Computed values

Within TASK, a vacant O site near the amorphous HfO2/monolayer MoS2 interface (a-HfO2 side, 6.1 Å from interface 1, site with 3 Hf nearest neighbors) (remark: one site in one model; shallow levels aren't counted; includes a wider rearrangement of the stack; a lower structure may be missing) is found to have a thermodynamically stable charge state over the entire 1L-MoS2 band gap of 2 e.